DFT results

Sc2CH2 (P-3m1) was studied in r²SCAN, where its proportion of the equilibrium crystal habit covered by {0001} faces equals 43.2 %. Within r2SCAN, without spin-orbit coupling, over all directions, clinoenstatite-type magnesium metagermanate is found to have a me* of 0.39 m0. BaAg2Ge2 (I4/mmm, #139) was studied in r2SCAN+rVV10, where its formation energy from the elements equals -0.37 eV/atom. Within r²SCAN, Sc2Mg3Tl3 (P4/mmm, #123) is found to have a compression modulus of 53 GPa. Within r²SCAN, DyPt4In4 (P6_3/mmc, #194) is found to have a formation energy from the elements of -0.83 eV/atom. The (021) face of La5Al2 (Ibam, #72) was studied in r²SCAN, where its work function equals 2.96 eV. The (10-11) face of CaGa2H2 (P-3m1, #164) was studied in r²SCAN, where its E_surf equals 0.83 J/m^2. Within r²SCAN, a neutral vacancy on the O sublattice (V_O) in cubic double perovskite strontium chromium rhenium oxide is found to have a total magnetic moment difference (cell with one vacancy minus perfect cell) of 0.00 μ_B.